With PBEsol on r²SCAN+rVV10 geometries, we obtain for a free-standing (100) slab of polar orthorhombic (Pca21) Hf$_{0.5}$Zr$_{0.5}$O$_2$ with 6 cation layers (polar axis c, Hf and Zr in alternate planes, 1×2 cell, bare) (remark: not checked against measurements) a surface energy (mean of both faces) of 1.54 J/m2, an energy relative to the bulk monoclinic (P21/c) phase of 464.8 meV per cation, an energy of the crystal that it was cut from relative to the bulk monoclinic (P21/c) phase of 55.2 meV per cation and a vacuum level at the polarization's positive face minus that at its negative face of -0.18 eV.

With PBEsol on r²SCAN+rVV10 geometries, we obtain for a free-standing (110) film of 4 cation layers cut from rutile (P42/mnm) GeO2 (2×1 cell, with 2 × (O replaced by NH) on each face per 36 Å² cell) (remark: not checked against measurements) a surface energy (mean of both faces, relative to the crystal and free NH3 and H2O at 0 K) of 1.08 J/m2, an energy relative to the bulk rutile (P42/mnm) phase and free NH3 and H2O at 0 K of 302.3 meV per cation and an energy change from the bare film (per O replaced by NH, taking up NH3 and giving off H2O, negative if favorable) of 0.093 eV.

With LDA on rescaled PBEsol geometries, we obtain for the (110) surface of CoSi$_2$ (cobalt disilicide) (fluorite structure, unreconstructed, terrace ending in a whole Si-Co-Si layer, vicinal to (111), lowest-energy edge termination in PBEsol at midway chemical potentials, whose least coordinated atom is Co with 6 neighbours, stoichiometric) (remark: not checked against measurements) a surface energy of 2.10 J/m2.

Calculations on a free-standing (01-12) film of 8 cation layers cut from α (corundum, R-3c) Al2O3 (indexed on a 4.8 × 4.8 × 13.0 Å cell, with 1 × (O replaced by 2 F) on each face per 24 Å² cell) with one-shot HSE06 on r²SCAN+rVV10 orbitals and geometries (remark: not checked against measurements) yield a surface energy (mean of both faces, relative to the crystal and free HF and H2O at 0 K) of 0.58 J/m2, an energy relative to the bulk α (corundum, R-3c) phase and free HF and H2O at 0 K of 110.9 meV per cation, an energy change from the bare film (per O replaced by 2 F, taking up HF and giving off H2O, negative if favorable) of -1.846 eV and a change in ionisation energy from the bare film (from the bulk band edge, mean of both faces) of 2.63 eV.

With HSE06 on r²SCAN+rVV10 geometries, we obtain for a free-standing (001) film of 8 cation layers cut from polar orthorhombic (Pca21) HfO2 (polar axis c, with 1 × (F⁻ added on the positive face and O replaced by F on the negative face) per 26 Å² cell) (remark: not checked against measurements) a surface energy (mean of both faces, relative to the crystal and free HF and H2O at 0 K) of 1.08 J/m2, an energy relative to the bulk monoclinic (P21/c) phase and free HF and H2O at 0 K of 293.4 meV per cation, an energy of the crystal that it was cut from relative to the bulk monoclinic (P21/c) phase of 72.4 meV per cation and a vacuum level at the polarization's positive face minus that at its negative face of -0.67 eV.

Calculations on a free-standing slab model of the anatase (I41/amd) TiO$_2$ (101) surface containing 6 cation layers (2×1 cell, bare) with PBEsol on r²SCAN+rVV10 geometries (remark: not checked against measurements) yield a surface energy (mean of both faces) of 0.60 J/m2 and a magnitude of the difference between its faces' vacuum levels of 0.01 eV.

Calculations on the (10$\bar{1}$2) surface of TaSi$_2$ (tantalum disilicide) (P6$_4$22) (outer planes as cut: Si/Si2/Si/TaSi at depths of 0.0/0.5/0.9/1.3 Å) with RPBE//rev-vdW-DF2 (remark: not checked against measurements) yield a surface energy (at mid-range chemical potentials) of 1.82 J/m2.

Calculations on the (3 3 -2) surface of Mo (Im-3m) (unreconstructed, vicinal to (110)) with RPBE on rescaled PBEsol geometries (remark: not checked against measurements) yield a surface energy of 2.83 J/m2.

Calculations on the (210) surface of Mo$_3$Si (trimolybdenum silicide) (Pm$\bar{3}$n) (outer planes as cut: Mo4Si/Mo/Si/Mo at depths of 0.0/0.5/1.1/1.6 Å) with r²SCAN+rVV10//rev-vdW-DF2 (remark: not checked against measurements) yield a surface energy (at mid-range chemical potentials) of 3.44 J/m2.

With HSE06 on r²SCAN+rVV10 geometries, we obtain for a free-standing (110) film of 6 cation layers cut from tetragonal (P42/nmc) ZrO2 (indexed on a 3.6 × 3.6 × 5.2 Å cell, with 4 H2O taken up on each face per 26 Å² cell) (remark: the same calculation in r2SCAN+rVV10 missed its lab check) a surface energy (mean of both faces, relative to the crystal and free H2O at 0 K) of -0.77 J/m2 and an energy change from the bare film (per H2O taken up, negative if favorable) of -1.054 eV.

With r²SCAN+rVV10, we obtain for free-standing α-Ga$_2$O$_3$ in the corundum structure (R$\bar{3}$c, (01$\bar{1}$2) slab, thickness = 10 cation layers) (indexed on a 5.0 × 5.0 × 13.4 Å cell, bare) (remark: not checked against measurements) a surface energy (mean of both faces) of 1.78 J/m2, an energy relative to the bulk β (C2/m) phase of 294.5 meV per cation, an energy of the crystal that it was cut from relative to the bulk β (C2/m) phase of -1.3 meV per cation and a magnitude of the difference between its faces' vacuum levels of 0.00 eV.

With LDA on r²SCAN+rVV10 geometries, we obtain for a free-standing (01-11) film of 6 cation layers cut from hexagonal (P-3m1) La2O3 (indexed on a 3.9 × 3.9 × 6.1 Å cell, 2×1 cell, with 3 H2O taken up on each face per 55 Å² cell) (remark: the same calculation in r2SCAN+rVV10 missed its lab check) a surface energy (mean of both faces, relative to the crystal and free H2O at 0 K) of -0.50 J/m2 and an energy change from the bare film (per H2O taken up, negative if favorable) of -1.546 eV.

Calculations on the (2 1 $\bar{1}$) surface plane of WSi$_2$ (tungsten silicide) (C11b structure, unreconstructed, vicinal to (110), lowest-energy edge termination in PBEsol at midway chemical potentials, whose least coordinated atom is Si with 5 neighbours, stoichiometric) with LDA on rescaled PBEsol geometries (remark: not checked against measurements) yield a surface energy of 2.69 J/m2.

Calculations on a free-standing wurtzite (P6_3mc) ZnO(10$\bar{1}$0) slab with 6 cation layers (2×1 cell, with 1 × (O replaced by 2 Cl) on each face per 34 Å² cell) with one-shot HSE06 on r²SCAN+rVV10 orbitals and geometries (remark: not checked against measurements) yield a surface energy (mean of both faces, relative to the crystal and free HCl and H2O at 0 K) of -0.03 J/m2, an energy relative to the bulk wurtzite (P63mc) phase and free HCl and H2O at 0 K of -4.9 meV per cation, an energy change from the bare film (per O replaced by 2 Cl, taking up HCl and giving off H2O, negative if favorable) of -2.174 eV and a change in ionisation energy from the bare film (from the bulk band edge, mean of both faces) of 0.89 eV.

Calculations on the (102) surface of PtSi (platinum monosilicide) (Pnma) (outer planes as cut: Pt/Si/Pt/Pt at depths of 0.0/0.1/0.7/1.3 Å, axes: 5.7 × 3.6 × 6.0 Å) with r²SCAN+rVV10//rev-vdW-DF2 (remark: not checked against measurements) yield a surface energy (at mid-range chemical potentials) of 2.53 J/m2.

With r²SCAN+rVV10//rev-vdW-DF2, we obtain for the (10-12) surface of NbSi2 (P6422) (outer planes as cut: Nb/Nb/Si/Si at depths of 0.0/0.4/0.5/0.8 Å) (remark: not checked against measurements) a surface energy (at mid-range chemical potentials) of 3.06 J/m2.

Calculations on the (354) surface of Rh (metallic rhodium) (Fm$\bar{3}$m) (unreconstructed, vicinal to (111)) with RPBE on rescaled PBEsol geometries (remark: not checked against measurements) yield a surface energy of 2.04 J/m2.

Calculations on the (110) surface of Rh$_2$Si (Pnma) (outer planes as cut: Si/Si/Rh/Rh at depths of 0.0/0.2/0.4/0.8 Å, axes: 5.5 × 3.9 × 7.4 Å) with rev-vdW-DF2 (remark: not checked against measurements) yield a surface energy (at mid-range chemical potentials) of 2.27 J/m2, a surface energy (Si-poor limit) of 2.43 J/m2 and a surface energy (Si-rich limit) of 2.12 J/m2.

Calculations on a freestanding SnO$_2$ thin film with (100) surfaces and 8 cation layers derived from the orthorhombic α-PbO$_2$-type structure (Pbcn) (indexed on a 4.7 × 5.7 × 5.2 Å cell, bare) with one-shot HSE06 on r²SCAN+rVV10 orbitals and geometries (remark: not checked against measurements) yield a surface energy (mean of both faces) of 1.80 J/m2, an energy relative to the bulk rutile (P42/mnm) phase of 479.9 meV per cation and an energy of the crystal that it was cut from relative to the bulk rutile (P42/mnm) phase of 59.5 meV per cation.

With optB88-vdW//rev-vdW-DF2, we obtain for the (111) surface of TiSi (titanium monosilicide) (Pnma) (outer planes as cut: Si/Ti/Si/Ti at depths of 0.0/0.6/0.8/1.0 Å, axes: 6.5 × 3.6 × 5.0 Å) (remark: not checked against measurements) a surface energy of 1.98 J/m2.

Calculations on the (331) surface of NiSi$_2$ (nickel disilicide) (Fm$\bar{3}$m) (outer planes as cut: Si/Ni/Si/Si at depths of 0.0/0.3/0.6/1.2 Å) with rev-vdW-DF2 (remark: not checked against measurements; in this method the crystal is unstable against its neighbouring phases) yield a surface energy of 1.32 J/m2.

With PBEsol on r²SCAN+rVV10 geometries, we obtain for a free-standing (110) film of 8 cation layers cut from cubic (fluorite, Fm-3m) CeO2 (with 2 × (O added as a peroxide) on each face per 42 Å² cell) (remark: not checked against measurements) a surface energy (mean of both faces, relative to the crystal and free O2 at 0 K) of 1.26 J/m2, an energy relative to the bulk cubic (fluorite, Fm-3m) phase and free O2 at 0 K of 410.4 meV per cation, an energy change from the bare film (per O added as a peroxide, taking up O2, negative if favorable) of 0.141 eV and a magnitude of the difference between its faces' vacuum levels of 0.00 eV.

With optB88-vdW//rev-vdW-DF2, we obtain for the (10$\bar{1}$1) surface of Pd$_2$Si (dipalladium silicide) (P$\bar{6}$2m) (outer planes as cut: Si/PdSi/Si/Pd at depths of 0.0/0.5/1.0/1.2 Å) (remark: not checked against measurements) a surface energy (at mid-range chemical potentials) of 1.52 J/m2.

With PBEsol on r²SCAN+rVV10 geometries, we obtain for a free-standing wurtzite (P6_3mc) AlN(11$\bar{2}$0) slab with 12 cation layers (bare) (remark: not checked against measurements) a surface energy (mean of both faces) of 2.44 J/m2, an energy relative to the bulk wurtzite (P63mc) phase of 339.3 meV per cation and a magnitude of the difference between its faces' vacuum levels of 0.00 eV.